Simulation summary

Compound & Case & Method & Remark & XPS chemical shift ΔE$_{b}$ of the Zn 2p level relative to its mean in the defect-free film [eV] \\
\hline
amorphous InGaZnO4 of low density (5.53 g/cm³) & Zn atom (neighbours O at 1.92, 1.96, 1.96 and 2.03 Å; nearest metal In at 2.91 Å), defect-free, quenched sample 2 & LAK ΔSCF on r2SCAN geometries & not checked against measurements; a learned potential made the glass & -0.02 \\